First-principles data

compound  space group  system  functional  remark  result  expt.
NbMoSSe3  P3m1  -  r2SCAN+D3(BJ)  -  lattice constant a 3.346 Å; lattice constant c 25.50 Å  -
wurtzite CdTe(10-10) slab  P63mc  film thickness 4.0 Å  HSE06@PBE  -  electron affinity 3.27 eV  CdTe (F-43m): electron affinity 4.5 eV (300 K)
PtHgSn  F-43m  -  GGA-PBEsol  -  energy of formation -0.27 eV/atom  -
Bi2Te2Se  -  sheet  HSE  -  electron affinity 4.42 eV  -
Al4CuRu  P4/nmm  -  WC  doubtful: it includes the strain energy of another functional's geometry  energy of formation -0.18 eV/atom  -
ordered Al0.5In0.5N  P4/mmm  -  r2SCAN+D3(BJ)  -  energy of mixing from AlN and InN in the Fm-3m structure 329.7 meV/atom  -
CaCuP  P63/mmc  (11-20) surface, 4.0 Å film  GGA-PBE  -  surface energy 1.01 J/m2  -
fcc Ag(110) slab  -  film thickness 13.2 Å  SCC-DFTB (tight binding)  -  density of states within about 0.2 eV of the Fermi level 0.325 states/eV per atom  -